- Ba4SeTe3 in Cmmm: r2SCAN calculated band gap 2.01 eV
- Al2CO in I-42d: evGW0@r²SCAN calculated band gap 3.25 eV
- Na2YBiO4 in P2/m, P = 5 GPa: evGW0@PBEsol calculated band gap 3.53 eV
- Pb6S5Se in C2/m: r²SCAN+rVV10 calculated band gap 0.65 eV
- Co2Fe3 in C2/m: r²SCAN+SOC calculated band gap 0.00 eV
- K2CdSnO4 in I-4: GW (G0W0 from HSE06) calculated band gap 3.89 eV
- PtMnTe4 in P2/m: HSE06 (remark: not the ground state) calculated band gap 0.00 eV
- LaSc2LuO6 in P3m1: DD-r²SCANH calculated band gap 5.90 eV
- RhPtAl2 in Fm-3m: PBEsol calculated band gap 0.00 eV
- CuAgB2S2Se2 in C2, under biaxial strain of +1.6% in the (010) plane, other dimensions fixed: HISS calculated band gap 3.12 eV
- Fe4AsP in Imma: HSE06 (remark: not the ground state; doubtful: it relaxed to a cell whose proportions differ from the given one's by over 8%) calculated band gap 0.00 eV
- NiCu2Pt in P4/mmm: HISS calculated band gap 0.00 eV